Calculated properties

[B3LYP-D4/C-PCM] 2nd TS of W-O scission in WO3 wet etching (etchant HCl, water solvent, cluster model WO2(OH)-OWO2OH), 3 further explicit waters, etchant at 1 mol/L, its parts already together, a path on which the metal first binds the new group; at this point: W-O breaks: r(W–O_leaving) = 3.305 angstrom, absolute value of the imaginary frequency = 34 cm-1